Calculated properties

compound	symmetry	case	functional	result
HfZrTi2O8	C222	-0.8% uniaxial strain along [001]	DFT (PBEsol)	lattice constant a 5.513 Å; lattice constant b 10.11 Å; lattice constant c 5.448 Å; density 5.396 g/cm³; mean distance to the nearest neighbour 1.978 Å; shortest distance from Zr to its first shell of neighbours 2.025 Å
CuCo5O8	#166	-	PBE+U	lattice constant a 5.767 Å; lattice constant c 14.29 Å